Compound	Case	Theory	Remark	Result
amorphous In-Ga-Zn oxide (In:Ga:Zn = 4:1:1)	O atom (bonded to 3 In and 1 Zn; 3.12 Å from the defect) at an O vacancy (charge +2; the missing O was bonded to 3 In and 2 Zn; nearest metals In at 2.3 Å, Zn at 2.5 Å, In at 2.5 Å, Zn at 2.5 Å and In at 2.6 Å)	HSE06 on r2SCAN geometries	such values missed their lab check; a learned potential made the glass; includes a lasting rearrangement of the glass	¹⁷O quadrupolar coupling constant C_Q 2.07 MHz
a-In-Zn-O (cation ratio In:Zn = 1:2)	O atom (bonded to 4 Zn; 2.00 Å from the defect) at interstitial H (charge -1; as a hydroxyl; nearest metals Zn at 2.2 Å, In at 2.5 Å, Zn at 2.5 Å, Zn at 2.6 Å and Zn at 2.7 Å)	LAK on r2SCAN geometries	such values missed their lab check; a learned potential made the glass; it may ionize in a larger cell; metals trap two of the electrons, and in HSE06 such forms are almost never as stable as charge +1; includes a lasting rearrangement of the glass	¹⁷O quadrupolar coupling constant C_Q -2.97 MHz
amorphous-phase InGaZnO$_4$	O atom (bonded to 1 In and 3 Zn; 2.89 Å from the defect) at interstitial H (charge -1; as H on metal; nearest metals Zn at 1.6 Å, In at 1.9 Å, Zn at 2.5 Å, Ga at 3.5 Å and Ga at 3.5 Å)	LAK on r2SCAN geometries	such values missed their lab check; a learned potential made the glass; usually not the lowest form at this charge	¹⁷O quadrupolar coupling constant C_Q -2.14 MHz
a-In-Ga-O (cation ratio In:Ga = 1:2)	O atom (bonded to 1 In and 2 Ga; to 1 In and 3 Ga without the defect; 3.33 Å from the defect) at an O vacancy holding one H (charge -1; as H on metal; the missing O was bonded to 2 In and 1 Ga; nearest metals In at 1.6 Å, Ga at 1.8 Å, In at 2.5 Å, Ga at 3.1 Å and Ga at 3.3 Å)	r²SCAN	such values missed their lab check; a learned potential made the glass; metals trap two of the electrons, and in HSE06 such forms are almost never as stable as charge +1	¹⁷O quadrupolar coupling constant C_Q 3.39 MHz; electric field gradient asymmetry parameter 0.80
a-In-Zn-O (cation ratio In:Zn = 2:1)	O atom (bonded to 3 In and 1 Zn; 3.82 Å from the defect) at an O vacancy with one H 2.8 Å away (charge -1; as H on metal; the missing O was bonded to 3 In; the metals nearest to the vacant site are In at 1.4 Å, Zn at 2.0 Å, Zn at 2.4 Å, In at 2.5 Å and Zn at 3.2 Å)	LAK on r2SCAN geometries	such values missed their lab check; a learned potential made the glass; the structure isn't a minimum in HSE06; it may ionize in a larger cell; metals trap two of the electrons, and in HSE06 such forms are almost never as stable as charge +1	¹⁷O quadrupolar coupling constant C_Q 1.30 MHz
a-Ga-Zn-O (cation ratio Ga:Zn = 5:1)	O atom (bonded to 3 Ga; 3.75 Å from the defect) at interstitial H (charge +1; as a hydroxyl; nearest metals Ga at 2.3 Å, Ga at 2.3 Å, Ga at 2.5 Å, Ga at 3.3 Å and Ga at 3.3 Å)	r²SCAN	such values missed their lab check; a learned potential made the glass	¹⁷O quadrupolar coupling constant C_Q 4.56 MHz; electric field gradient asymmetry parameter 0.66
amorphous In-Ga-Zn-O (In:Ga:Zn = 1:4:1)	O atom (bonded to 3 Ga; 2.63 Å from the defect) at an O vacancy holding two H (charge +2; as one H on metal and a hydroxyl; the missing O was bonded to 2 Ga and 1 Zn; nearest metals Ga at 1.9 Å, Ga at 2.2 Å, Zn at 2.6 Å, Ga at 3.0 Å and Ga at 3.6 Å)	HSE06 on r2SCAN geometries	such values missed their lab check; a learned potential made the glass	¹⁷O quadrupolar coupling constant C_Q 5.25 MHz
amorphous In-Ga-Zn-O (In:Ga:Zn = 3:2:1)	O atom (bonded to 4 In; to 3 In without the defect; 2.92 Å from the defect) at an O vacancy (charge +2; the missing O was bonded to 2 In, 1 Ga and 1 Zn; nearest metals Ga at 2.0 Å, In at 2.1 Å, Zn at 2.2 Å, In at 2.2 Å and In at 3.4 Å)	r²SCAN	such values missed their lab check; a learned potential made the glass	¹⁷O quadrupolar coupling constant C_Q -3.55 MHz; electric field gradient asymmetry parameter 0.87
amorphous Ga-Zn oxide (Ga:Zn = 1:5)	O atom (bonded to 4 Zn; 2.59 Å from the defect) at an O vacancy holding two H (charge 0; as two H on metals; the missing O was bonded to 4 Zn; nearest metals Zn at 1.6 Å, Zn at 2.1 Å, Zn at 2.1 Å, Zn at 2.7 Å and Zn at 3.5 Å)	LAK on r2SCAN geometries	such values missed their lab check; a learned potential made the glass; includes a lasting rearrangement of the glass	¹⁷O quadrupolar coupling constant C_Q -1.68 MHz
a-In-Ga-O (cation ratio In:Ga = 3:1)	O atom (bonded to 3 In; 3.39 Å from the defect) at interstitial H (charge -1; as a hydroxyl; nearest metals In at 2.6 Å, In at 2.6 Å, In at 2.9 Å, In at 3.2 Å and In at 3.5 Å)	HSE06 on r2SCAN geometries	such values missed their lab check; a learned potential made the glass; metals trap two of the electrons, and in HSE06 such forms are almost never as stable as charge +1	¹⁷O quadrupolar coupling constant C_Q 7.03 MHz
amorphous In-Ga-Zn-O (In:Ga:Zn = 1:1:4)	O atom (bonded to 1 Ga and 2 Zn at 1.81 to 1.91 Å), defect-free, quenched sample 6	LAK on r2SCAN geometries	such values missed their lab check; a learned potential made the glass	¹⁷O quadrupolar coupling constant C_Q 4.53 MHz
amorphous In-Ga-Zn-O (In:Ga:Zn = 10:1:1)	O atom (bonded to 3 In and 1 Ga; to 4 In without the defect; 1.72 Å from the defect) at an O vacancy (charge +2; the missing O was bonded to 2 In and 1 Ga; nearest metals Ga at 1.3 Å, In at 2.4 Å, In at 2.5 Å, Zn at 2.9 Å and In at 3.3 Å)	r²SCAN	such values missed their lab check; a learned potential made the glass; includes a lasting rearrangement of the glass	¹⁷O quadrupolar coupling constant C_Q 3.77 MHz; electric field gradient asymmetry parameter 0.04
a-In-Ga-O (cation ratio In:Ga = 1:5)	O atom (of a hydroxyl; neighbours Ga at 1.84 Å (which has 4 O), Ga at 1.95 Å (4 O); H at 1.002 Å; 1.0 Å from the defect) at an O vacancy holding two H (charge +2; as one H on metal and a hydroxyl; the missing O was bonded to 3 Ga; nearest metals Ga at 1.8 Å, Ga at 2.1 Å, Ga at 2.1 Å, Ga at 3.1 Å and Ga at 3.6 Å)	HSE06 on r2SCAN geometries	such values missed their lab check; a learned potential made the glass	¹⁷O quadrupolar coupling constant C_Q 7.43 MHz; electric field gradient asymmetry parameter 0.38
amorphous In-Ga-Zn-O (In:Ga:Zn = 3:1:1)	O atom (bonded to 3 In and 1 Zn; 3.89 Å from the defect) at interstitial H (charge -1; as a hydroxyl; nearest metals In at 2.4 Å, In at 2.7 Å, In at 2.7 Å, In at 3.0 Å and Ga at 3.2 Å)	LAK on r2SCAN geometries	such values missed their lab check; a learned potential made the glass; the structure isn't a minimum in HSE06; it may ionize in a larger cell; metals trap two of the electrons, and in HSE06 such forms are almost never as stable as charge +1	¹⁷O quadrupolar coupling constant C_Q 4.04 MHz
amorphous In-Ga-Zn-O (In:Ga:Zn = 5:1:6)	O atom (neighbours Zn at 1.97 Å (which has 4 O), Zn at 1.97 Å (4 O), Zn at 2.03 Å (5 O), In at 2.26 Å (6 O); 3.99 Å from the defect) at an O vacancy holding one H (charge -1; as H on metal; the missing O was bonded to 4 In; nearest metals In at 1.5 Å, In at 2.1 Å, In at 2.2 Å, In at 2.5 Å and Zn at 3.7 Å)	r²SCAN	such values missed their lab check; a learned potential made the glass; it may ionize in a larger cell; metals trap two of the electrons, and in HSE06 such forms are almost never as stable as charge +1; the sign means little, as η is near 1	¹⁷O quadrupolar coupling constant C_Q -1.83 MHz; electric field gradient asymmetry parameter 0.98
a-In-Zn-O (cation ratio In:Zn = 1:3)	O atom (bonded to 1 In and 3 Zn; 2.81 Å from the defect) at interstitial H (charge -1; as H on metal; nearest metals Zn at 1.6 Å, Zn at 1.9 Å, In at 2.2 Å, Zn at 3.0 Å and Zn at 3.1 Å)	r²SCAN	such values missed their lab check; a learned potential made the glass; usually not the lowest form at this charge; the sign means little, as η is near 1	¹⁷O quadrupolar coupling constant C_Q 1.95 MHz; electric field gradient asymmetry parameter 0.98
amorphous-phase In$_2$O$_3$	O atom (bonded to 4 In; 3.31 Å from the defect) at an O vacancy with one H 2.1 Å away (charge -1; as H on metal; the missing O was bonded to 3 In; the metals nearest to the vacant site are In at 1.6 Å, In at 1.8 Å, In at 2.1 Å, In at 3.6 Å and In at 3.8 Å)	HSE06 on r2SCAN geometries	such values missed their lab check; a learned potential made the glass; it may ionize in a larger cell; metals trap two of the electrons, and in HSE06 such forms are almost never as stable as charge +1	¹⁷O quadrupolar coupling constant C_Q -1.95 MHz
a-In-Ga-O (cation ratio In:Ga = 1:1)	O atom (neighbours Ga at 1.87 Å (which has 4 O), Ga at 1.99 Å (5 O), In at 2.06 Å (4 O); 3.91 Å from the defect) at an O vacancy (charge 0; the missing O was bonded to 3 Ga; nearest metals Ga at 1.4 Å, Ga at 1.9 Å, Ga at 2.3 Å, In at 3.4 Å and Ga at 3.7 Å)	LAK on r2SCAN geometries	such values missed their lab check; a learned potential made the glass	¹⁷O quadrupolar coupling constant C_Q 4.97 MHz; electric field gradient asymmetry parameter 0.36
a-In-Ga-O (cation ratio In:Ga = 2:1)	O atom (bonded to 1 In and 2 Ga; 3.12 Å from the defect) at an O vacancy holding one H (charge -1; as H on metal; the missing O was bonded to 1 In and 2 Ga; nearest metals Ga at 1.7 Å, Ga at 1.9 Å, In at 1.9 Å, In at 3.2 Å and In at 3.3 Å)	HSE06 on r2SCAN geometries	such values missed their lab check; a learned potential made the glass; it may ionize in a larger cell; metals trap two of the electrons, and in HSE06 such forms are almost never as stable as charge +1	¹⁷O quadrupolar coupling constant C_Q 5.49 MHz
amorphous In-Zn oxide (In:Zn = 1:5)	O atom (neighbours Zn at 1.90 Å (which has 4 O), Zn at 2.06 Å (4 O), In at 2.15 Å (3 O), In at 2.42 Å (6 O); 2.44 Å from the defect) at an O vacancy with one H 3.5 Å away (charge -1; as H on metal; the missing O was bonded to 1 In and 3 Zn; the metals nearest to the vacant site are In at 1.6 Å, Zn at 1.9 Å, Zn at 2.6 Å, Zn at 2.6 Å and Zn at 3.0 Å)	HSE06 on r2SCAN geometries	such values missed their lab check; a learned potential made the glass; metals trap two of the electrons, and in HSE06 such forms are almost never as stable as charge +1; includes a lasting rearrangement of the glass	¹⁷O quadrupolar coupling constant C_Q 2.44 MHz; electric field gradient asymmetry parameter 0.53
a-In-Zn-O (cation ratio In:Zn = 5:1)	O atom (bonded to 3 In and 1 Zn; 2.74 Å from the defect) at an O vacancy holding one H (charge +1; as H on metal; the missing O was bonded to 2 In and 1 Zn; nearest metals Zn at 1.9 Å, In at 2.2 Å, In at 2.6 Å, Zn at 2.7 Å and In at 3.3 Å)	LAK on r2SCAN geometries	such values missed their lab check; a learned potential made the glass; includes a lasting rearrangement of the glass	¹⁷O quadrupolar coupling constant C_Q 2.05 MHz
amorphous In-Ga-Zn oxide (In:Ga:Zn = 1:3:6)	O atom (bonded to 1 Ga and 2 Zn at 1.83 to 1.93 Å), defect-free, quenched sample 8	LAK on r2SCAN geometries	such values missed their lab check; a learned potential made the glass	¹⁷O quadrupolar coupling constant C_Q 3.91 MHz
amorphous In-Ga-Zn oxide (In:Ga:Zn = 2:1:3)	O atom (of a hydroxyl; neighbours Ga at 1.83 Å (which has 4 O), Zn at 2.11 Å (5 O), In at 2.47 Å (4 O); H at 1.015 Å; 1.02 Å from the defect) at interstitial H (charge -1; as a hydroxyl; nearest metals Ga at 2.3 Å, Zn at 2.6 Å, Ga at 2.6 Å, In at 2.8 Å and In at 2.8 Å)	HSE06 on r2SCAN geometries	such values missed their lab check; a learned potential made the glass; metals trap two of the electrons, and in HSE06 such forms are almost never as stable as charge +1; includes a lasting rearrangement of the glass	¹⁷O quadrupolar coupling constant C_Q 4.35 MHz; electric field gradient asymmetry parameter 0.67
a-Ga-Zn-O (cation ratio Ga:Zn = 1:2)	O atom (bonded to 2 Ga and 2 Zn; to 1 Ga and 2 Zn without the defect; 2.95 Å from the defect) at interstitial H (charge -1; as H on metal; nearest metals Ga at 1.5 Å, Ga at 2.6 Å, Zn at 2.9 Å, Zn at 3.0 Å and Ga at 3.1 Å)	HSE06 on r2SCAN geometries	such values missed their lab check; a learned potential made the glass; usually not the lowest form at this charge; includes a lasting rearrangement of the glass	¹⁷O quadrupolar coupling constant C_Q 3.14 MHz
amorphous Ga-Zn oxide (Ga:Zn = 2:1)	O atom (bonded to 2 Ga and 1 Zn; 3.95 Å from the defect) at an O vacancy (charge +2; the missing O was bonded to 2 Ga and 1 Zn; nearest metals Zn at 1.9 Å, Ga at 2.5 Å, Ga at 2.8 Å, Ga at 2.8 Å and Ga at 3.2 Å)	r²SCAN	such values missed their lab check; a learned potential made the glass	¹⁷O quadrupolar coupling constant C_Q 4.80 MHz; electric field gradient asymmetry parameter 0.79
amorphous In-Ga-Zn-O (In:Ga:Zn = 1:3:2)	O atom (bonded to 2 Ga and 1 Zn; to 3 Ga and 1 Zn without the defect; 2.42 Å from the defect) at an O vacancy (charge +2; the missing O was bonded to 3 Ga and 1 Zn; nearest metals Ga at 2.1 Å, Ga at 2.3 Å, Ga at 2.3 Å, Zn at 2.4 Å and Ga at 3.0 Å)	LAK on r2SCAN geometries	such values missed their lab check; a learned potential made the glass; the sign means little, as η is near 1	¹⁷O quadrupolar coupling constant C_Q -3.10 MHz
amorphous-phase Ga$_2$O$_3$	O atom (bonded to 3 Ga; 3.71 Å from the defect) at an O vacancy holding two H (charge +2; as one H on metal and a hydroxyl; the missing O was bonded to 3 Ga; nearest metals Ga at 1.9 Å, Ga at 2.3 Å, Ga at 2.5 Å, Ga at 2.7 Å and Ga at 2.9 Å)	r²SCAN	such values missed their lab check; a learned potential made the glass; the sign means little, as η is near 1	¹⁷O quadrupolar coupling constant C_Q 4.52 MHz; electric field gradient asymmetry parameter 0.97
amorphous In-Zn oxide (In:Zn = 1:1)	O atom (bonded to 1 In and 2 Zn at 1.86 to 2.07 Å), defect-free, quenched sample 7	LAK on r2SCAN geometries	such values missed their lab check; a learned potential made the glass	¹⁷O quadrupolar coupling constant C_Q 4.75 MHz
amorphous In-Ga-Zn-O (In:Ga:Zn = 2:1:2)	O atom (bonded to 1 In and 3 Zn; 3.97 Å from the defect) at interstitial H (charge +1; as a hydroxyl; nearest metals Zn at 2.5 Å, Ga at 2.5 Å, Zn at 2.5 Å, In at 2.7 Å and In at 2.7 Å)	LAK on r2SCAN geometries	such values missed their lab check; a learned potential made the glass; includes a lasting rearrangement of the glass	¹⁷O quadrupolar coupling constant C_Q 3.09 MHz
amorphous In-Ga-Zn-O (In:Ga:Zn = 2:3:1)	O atom (bonded to 2 In and 1 Ga at 1.83 to 2.19 Å), defect-free, quenched sample 6	r2SCAN with semicore states	such values missed their lab check; a learned potential made the glass	¹⁷O quadrupolar coupling constant C_Q 5.51 MHz
a-Ga-Zn-O (cation ratio Ga:Zn = 1:1)	O atom (bonded to 1 Ga and 2 Zn; 2.80 Å from the defect) at an O vacancy holding one H (charge +1; as H on metal; the missing O was bonded to 1 Ga and 3 Zn; nearest metals Ga at 1.9 Å, Zn at 2.1 Å, Zn at 2.7 Å, Ga at 2.8 Å and Zn at 3.1 Å)	HSE06 on r2SCAN geometries	such values missed their lab check; a learned potential made the glass	¹⁷O quadrupolar coupling constant C_Q 5.75 MHz
amorphous In-Ga-Zn-O (In:Ga:Zn = 1:1:2)	O atom (bonded to 1 In and 2 Zn; 3.21 Å from the defect) at interstitial H (charge +1; as a hydroxyl; nearest metals Ga at 2.5 Å, Zn at 2.6 Å, Ga at 2.7 Å, In at 2.7 Å and In at 2.8 Å)	HSE06 on r2SCAN geometries	such values missed their lab check; a learned potential made the glass; includes a lasting rearrangement of the glass	¹⁷O quadrupolar coupling constant C_Q 1.16 MHz